Computed values

We ran r2SCAN+rVV10 on Bi_6/H:Si(100)-(2×1), each dimer atom singly H-capped (remark: this method missed its lab check; reactions weren't searched for, so a lower one may exist) and found that its energy of the configuration with broken surface bonds relative to the lowest-energy intact one is 0.04 eV. We ran r2SCAN+rVV10 on the Rh_2 cluster on α-cristobalite SiO$_{2}$(101) (2.4 OSiMe3/nm², 2.4 OH/nm²) (remark: this method missed its lab check; reactions weren't searched for, so a lower one may exist) and found that its energy of the configuration with broken surface bonds relative to the lowest-energy intact one is -1.90 eV. We ran DFT (PBEsol) on a supported Ni_4 cluster on θ-TaN(0001) terminated by a complete NH layer at the next N positions (remark: an idealized termination; the same calculation in r2SCAN+rVV10 missed its lab check; reactions weren't searched for, so a lower one may exist) and found that its energy of the configuration with broken surface bonds relative to the lowest-energy intact one is -0.38 eV. When Pt_3 on bare β-Mo$_{2}$N-type tetragonal W$_{2}$N(001) is calculated with DFT (PBEsol) (remark: the surface is metastable, as it has a lower form; the same calculation in r2SCAN+rVV10 missed its lab check; reactions weren't searched for, so a lower one may exist), the energy of the configuration with broken surface bonds relative to the lowest-energy intact one is -1.02 eV.